When an O atom (bonded to 1 In, 1 Ga and 2 Zn; 3.09 Å from the defect) at an O vacancy (charge 0; the missing O was bonded to 3 In; nearest metals In at 1.7 Å, In at 1.8 Å, In at 2.1 Å, Zn at 3.1 Å and In at 3.2 Å) in amorphous InGaZnO$_{4}$ (a-InGaZnO$_{4}$) is calculated with r2SCAN (remark: such values missed their lab check; a learned potential made the glass), the NQCC C_Q for ¹⁷O is -1.77 MHz and the electric field gradient asymmetry parameter is 0.26.